Computed values

## monoclinic Ca2 Mg1 Se4 Y1 (P2/m, #10)
DFT-r2SCAN results
CIELAB lightness L*: 39
CIELAB a*: -2
color parameter b*: -10
CIELAB chroma C*: 10

## LaPtIn4 (Cmcm)
DFT-r2SCAN results
CIELAB lightness L*: 82
CIELAB a*: 1
color parameter b*: 3
CIELAB chroma C*: 3

## hexagonal La2 P2 Pd1 Rh1 (P6̄m2, #187)
DFT-r2SCAN results
CIELAB lightness L*: 66
CIELAB a*: 15
color parameter b*: -7
CIELAB chroma C*: 16

## orthorhombic Pd1 Yb1 Zn1 (Pnma, #62)
DFT-r2SCAN results
CIELAB lightness L*: 83
CIELAB a*: -3
color parameter b*: 3
CIELAB chroma C*: 4

## Sc2Zr5Al (Amm2)
DFT-r2SCAN results
CIELAB lightness L*: 80
CIELAB a*: 0.00
color parameter b*: 1
CIELAB chroma C*: 1

## CaAuGe (Imm2)
DFT-r2SCAN results
CIELAB lightness L*: 76
CIELAB a*: -2
color parameter b*: -2
CIELAB chroma C*: 3

## hexagonal Ag3 Ba1 S3 (P6₃/m, #176)
r2SCAN+rVV10 results
CIELAB lightness L*: 39
CIELAB a*: -3
color parameter b*: -12
CIELAB chroma C*: 12

## tetragonal Pd4 Pt5 Sn4 (I4/m, #87)
DFT-r2SCAN results
CIELAB lightness L*: 78
CIELAB a*: 2
color parameter b*: 3
CIELAB chroma C*: 4